Cs₈SnSb₄ [Fd-3m, no. 227], temperature: 300 | Boltzmann equation in PET-MAD, on a structure that the potential relaxed and DFT didn't | mean lattice thermal conductivity at 300 K by the Boltzmann equation in a learned potential 0.38 W/(m K) | lattice thermal conductivity in its best direction at 300 K by the Boltzmann equation in a learned potential 0.38 W/(m K) | lattice thermal conductivity in its worst direction at 300 K by the Boltzmann equation in a learned potential 0.38 W/(m K) | ratio of the best direction's lattice thermal conductivity to the worst's at 300 K by the Boltzmann equation in a learned potential 1.00 | mean lattice thermal conductivity with one isotope of each element at 300 K by the Boltzmann equation in a learned potential 0.38 W/(m K) | mean width of the phonons, as a share of their frequency, at 300 K by the Boltzmann equation in a learned potential 4.40 %
Si₃N₄ [P2/m, no. 10] | r2SCAN | formation energy -1.23 eV/atom; vs experimental value: Si3N4 (β, P63): formation enthalpy = -852 kJ/mol
Bi₆RuO₁₂ [P-1, no. 2] | r2SCAN | calculated band gap 0.00 eV
MoTc₄Si₃ [Cmcm, no. 63], (001)-oriented surface | r2SCAN | surface energy 2.08 J/m2
AlN [P6₃mc, no. 186] | r2SCAN, of the electrons alone, at long wavelengths | refractive index 1.911 | birefringence 0.151; vs experimental value: AlN (phase not stated): refractive index = 2.2 (single crystal, approximate, nearly constant over 400-600 nm)
GaAsS₃ [Cmc2₁, no. 36] | HSE06 | calculated band gap 2.04 eV
FeCoB₂ [Pmmn, no. 59] | r2SCAN, at 300 K with vibrations | volume at 300 K with vibrations by r2SCAN 7.97 Å³ per atom
MgAlBiTe [R3m, no. 160] | r2SCAN+rVV10 (remark: with spin-orbit coupling) | energy above competing phases 73 meV/atom
Ag₂Zn₂Fe(PO₄)₃ [Cc, no. 9] | PBEsol | shear modulus 38 GPa | Young's modulus 105 GPa
BaGd2O4 [Pnma], (302) surface | r2SCAN | surface energy 1.04 J/m2
Zn2SeS [P-4m2], temperature: 300 | Boltzmann equation in PET-MAD, on a structure that the potential relaxed and DFT didn't | share of the lattice thermal conductivity that is tunnelling between modes at 300 K by the Boltzmann equation in a learned potential 0.33 % | share of the heat-carrying phonons' scattering that is by four-phonon collisions at 300 K by the Boltzmann equation in a learned potential 13.0 % | free path beyond which half of the heat is carried at 300 K by the Boltzmann equation in a learned potential 328.4 nm | lattice thermal conductivity along a at 300 K by the Boltzmann equation in a learned potential 21.10 W/(m K) | lattice thermal conductivity along b at 300 K by the Boltzmann equation in a learned potential 21.10 W/(m K) | lattice thermal conductivity along c at 300 K by the Boltzmann equation in a learned potential 20.43 W/(m K)
Be3MnSe4 [I-42m] | r2SCAN | volume 19.1 Å³/atom
Ta6WMnFe8Sb8 [F-43m], (331) surface | r2SCAN | surface energy 2.00 J/m2
ZnGa4N5 [I-4] | G0W0@r2SCAN | narrowing of the bands at the Fermi level by G0W0 from r2SCAN 0.00 % | occupied bandwidth by G0W0 from r2SCAN 7.00 eV | quasiparticle weight Z at the Fermi level by G0W0 from r2SCAN 0.59
Mn₃SnGe₂ [P6/mmm, no. 191] | r2SCAN | density 6.94 g/cm³ | energy above competing phases 82 meV/atom | cohesive energy 3.52 eV/atom | states at Fermi level 0.44 per eV per atom
Ag2Pd3Se4 [P21/c], temperature: 300 | HSE06 | share of the heat-carrying phonons' scattering that is by four-phonon collisions at 300 K by the Boltzmann equation in HSE06 13.9 % | free path beyond which half of the heat is carried at 300 K by the Boltzmann equation in HSE06 29.7 nm
LiIn₃Ta₂O₆ [P6₃/mcm, no. 193] | r2SCAN+rVV10, for the best-conducting or the mean polarisation | energy of the lowest plasmon for the best-conducting or the mean polarisation 3.90 eV
BNSO5F2 [P1] | the Bethe-Salpeter equation for an X-ray absorption spectrum (on r2SCAN's bands) | cross-section at the first peak of the N K edge by the Bethe-Salpeter equation 14.11 Mb
Nb6RhAl [Pm-3], (201) surface | r2SCAN | work function 4.07 eV
GeSe₂ [R-3m, no. 166] | rev-vdW-DF2 | volume 23.5 Å³/atom
MnOs [Pm-3m, no. 221] | r2SCAN | density 15.12 g/cm³ | energy above competing phases 55 meV/atom | cohesive energy 5.69 eV/atom | states at Fermi level 0.43 per eV per atom
CuNi₂O₄ [Fd-3m, no. 227], (111)-oriented surface | r2SCAN | work function 4.52 eV
Pt₂Ga [Fm-3m, no. 225], spin-orbit: if heavy | Ziman's formula (on r2SCAN's electron-phonon coupling, with PBEsol's spin-orbit correction) | rise of the phonon-limited resistivity with temperature at 300 K in r2SCAN, with any correction for spin-orbit coupling 0.348 % per K
WC-type MoN | PBEsol | density 9.22 g/cm³ | energy above competing phases 111 meV/atom | states at Fermi level 0.53 per eV per atom; vs experimental value: MoN (hexagonal): density = 9.18 g/cm³ (theoretical (full) density)